Computed values

* La2Rh2Pd (space group P4/mbm), (101) face, 12.0 Å slab: HISS calculated band gap 0.00 eV
* Al4AsSb3 (space group P3m1), (11-20) face, 10.6 Å slab: HSEsol calculated band gap 1.65 eV
* ZrTi2Nb2N5 (space group I4mm), (110) face, 4.4 Å slab: HSEsol calculated band gap 0.00 eV
* NbIr8 (space group I4/mmm), (110) surface, 17.4 Å film: DFT (PBEsol) calculated band gap 0.00 eV
* MnFe2Ge (space group Fm-3m), (110) surface, 4.0 Å film: HSE06 hybrid DFT calculated band gap 0.00 eV
* NbSiSb (space group P4/nmm), (100) face, 7.3 Å slab: DFT-LDA calculated band gap 0.00 eV
* MnAl (space group P4/mmm), (101) surface, 8.5 Å film: HSE06 hybrid DFT calculated band gap 0.00 eV
* Fe6SiGe2 (space group P-62m), (10-10) face, 5.6 Å slab: HSEsol calculated band gap 0.00 eV
* Y2VAsO8 (space group I-4): r²SCANh calculated band gap 4.35 eV
* Ag2CdSiSeTe3 (space group Cm): revM11 calculated band gap 5.25 eV
* ErNi2Ge2 (space group I4/mmm): HSE06 hybrid DFT calculated band gap 0.00 eV
* YGaN2 (space group P3m1), (11-20) surface, 3.5 Å film: DFT (PBEsol) calculated band gap 1.74 eV
* Ga3NPSb (space group Imm2), (100) surface, 7.3 Å film: r2SCAN meta-GGA calculated band gap 0.00 eV
* La6CuSe5 (space group C2/m), (010) face, 12.7 Å slab: HSEsol calculated band gap 0.00 eV
* AlVO3 (space group C2/m): WC calculated band gap 0.00 eV
* Ni2PtF8, (001)-oriented film, thickness ≈ 8 Å, indices referred to the ordered cell, H substituted for the outermost F: HISS calculated band gap 5.96 eV
* Pd3PtNi4Ge2Ti2 (space group I4mm): DFT (PBEsol) calculated band gap 0.00 eV
* Ta3Nb2W5 (space group P2/m), (110) face, 9.5 Å slab: DFT (PBEsol) calculated band gap 0.00 eV
* HfZrMoO6 (space group Cm): PBEsol+DMFT calculated band gap 0.00 eV
* alpha-Ga2O3 (space group R-3c), (0001) face, 6.7 Å slab: r2SCAN meta-GGA calculated band gap 3.69 eV [experiment: bulk Ga2O3 (α, corundum, R-3c): band gap = 5.1 eV]
* Mg4Pt2Ga3, (100) film, about 14 Å thick (on the ordered crystal's own axes), with Al for the outermost Mg: DFT (PBEsol) calculated band gap 0.00 eV
* Zn3CdHg2O6 (space group Cm): BEEF-vdW calculated band gap 0.17 eV
* WMoS2Te2 (space group P2/m), sheet, 3 layers: GW (G₀W₀@r²SCAN) calculated band gap 0.85 eV
* VNi2Te3 (space group P21/m), atomically thin sheet, N = 2 layers: HSE03 calculated band gap 0.00 eV